DFT results

Task: estimate the DFT (PBE) result for the neutral point defect Vac_Nb in rock-salt NbC [Fm-3m] (32-atom supercell).
Answer: density of states within about 0.4 eV of the Fermi level 0.352 states/eV per atom

Q: What does DFT (PBEsol) give for the point defect As_Sn in A15 Nb3Sn [Pm-3n] (x_As = 25%) (remark: doubtful)?
A: The density of states within about 0.4 eV of the Fermi level is 0.899 states/eV per atom.

Task: estimate the DFT (PBE) result for the neutral point defect Ba_Hf in BaHfSbBi [R3m] (28-atom supercell).
Answer: density of states within about 0.4 eV of the Fermi level 0.333 states/eV per atom

Q: What does DFT (PBEsol) give for the point defect Sn_Hf in HfMoCN [P3m1] (substituted fraction x = 1/9) (remark: doubtful: the average over energy may be far from the value at the Fermi level itself, and can even change the other way)?
A: The density of states within about 0.4 eV of the Fermi level is 0.363 states/eV per atom.

Q: What does PW91 give for Al substituting for Ge (next to 2 Si and 2 Sn) in Sn5Ge3Si2 [Cm] (11.1% Al)?
A: The density of states within about 0.4 eV of the Fermi level is 0.133 states/eV per atom.

Q: What does DFT (PBE) give for InGa2Sn3 [I-4m2]?
A: The density of states within about 0.4 eV of the Fermi level is 0.573 states/eV per atom and the highest zone-centre vibration of the computed cell is 151.0 cm⁻¹.

Q: What does DFT (PBEsol) give for the neutral point defect Vac_C in siderite (FeCO3) (30-atom supercell) (remark: doubtful)?
A: The density of states within about 0.4 eV of the Fermi level is 0.516 states/eV per atom, the spin polarisation near the Fermi level is -53.88 % and the largest spin moment on one atom is 3.386 μB.

Q: What does vdW-DF2 give for CsCl-type TiRu?
A: The density of states within about 0.4 eV of the Fermi level is 0.379 states/eV per atom.

Q: What does DFT (PBE) give for Sc2Al3Ga [R-3m]?
A: The density of states within about 0.4 eV of the Fermi level is 0.523 states/eV per atom.

Q: What does DFT (PBE) give for β-MoTe2?
A: The density of states within about 0.4 eV of the Fermi level is 0.355 states/eV per atom.

Q: What does DFT (r2SCAN) give for HfZr2TaS8 [P3m1]?
A: The density of states within about 0.4 eV of the Fermi level is 0.204 states/eV per atom.

Q: What does LDA (VWN) give for ZrWC2 [P-6m2]?
A: The density of states within about 0.4 eV of the Fermi level is 0.580 states/eV per atom.

Q: What does DFT (PBEsol) give for the neutral point defect Vac_Lu in Li2LuIn [Fm-3m] (32-atom supercell)?
A: The density of states within about 0.4 eV of the Fermi level is 0.339 states/eV per atom.

Q: What does DFT (r2SCAN) give for BaCuRuAs2 [I-4m2]?
A: The density of states within about 0.4 eV of the Fermi level is 0.700 states/eV per atom.

Q: What does PW91 give for the point defect Nb_W (site 5 of 5) in ordered WGe0.4Si1.6 [I4mm] (x_Nb = 10%)?
A: The density of states within about 0.4 eV of the Fermi level is 0.187 states/eV per atom.

Task: estimate the SCAN result for TiAl2 [I41/amd].
Answer: density of states within about 0.4 eV of the Fermi level 0.413 states/eV per atom

Task: estimate the DFT (PBEsol) result for the neutral point defect Vac_Sn in SnGe2 [P-3m1] (24-atom supercell).
Answer: density of states within about 0.4 eV of the Fermi level 0.340 states/eV per atom

Task: estimate the PBE+D3(BJ) result for ordered HfSe1.5Te0.5 [P3m1].
Answer: density of states within about 0.4 eV of the Fermi level 0.397 states/eV per atom

Q: What does DFT (LDA) give for a neutral Be vacancy (site 1 of 3) in Be3Cu [C2/m] (24-atom cell)?
A: The density of states within about 0.4 eV of the Fermi level is 0.180 states/eV per atom.

Q: What does DFT (PBE) give for WIrO4 [P21/c]?
A: The density of states within about 0.4 eV of the Fermi level is 0.475 states/eV per atom.

Q: What does rVV10 give for the neutral point defect Vac_Pt in HfPtSe2Te2 [P3m1] (24-atom supercell)?
A: The density of states within about 0.4 eV of the Fermi level is 0.477 states/eV per atom.

Q: What does DFT (LDA) give for the neutral point defect Vac_S in ordered HfS0.5Se0.5Te [P3m1] (24-atom supercell)?
A: The density of states within about 0.4 eV of the Fermi level is 0.366 states/eV per atom.

Task: estimate the DFT (r2SCAN) result for hexagonal Pd2Ge [P-62m].
Answer: density of states within about 0.4 eV of the Fermi level 0.236 states/eV per atom

Q: What does DFT (PBEsol) give for the neutral point defect Vac_Nb in Ti3NbC2 [Imm2] (24-atom supercell)?
A: The density of states within about 0.4 eV of the Fermi level is 0.646 states/eV per atom.